Calculated properties

| formula | case | functional | remark | result |
|---|---|---|---|---|
| clean Ru(0001) surface | band of the antisymmetric deformation of CH3 bonded to C (mixed with the bend of CH bonded to two C and Ru; the highest in wavenumber of 3 such; 7 modes per cell) at the reacting site after the step Cu(acac)2 → Cu(acac)* + acac*, 1.0 nm² cell | r2SCAN+rVV10 | such values missed their lab check in r2SCAN+rVV10; the product may have lower forms | harmonic wavenumber of the band's lowest mode 1429 cm-1; harmonic wavenumber of the band's highest mode 1502 cm-1 |
| clean (100) surface of ZrN | etch step CH3F(g) → CH3 (on 1 Zr) + F (on 1 Zr) (CH3F breaking its C-F bond), 1.36 nm² cell | RPBE//r2SCAN+rVV10 | not checked against measurements | adsorption energy before reaction (negative if bound) 0.01 eV; reaction energy (from the separated reactants to the product) -2.69 eV |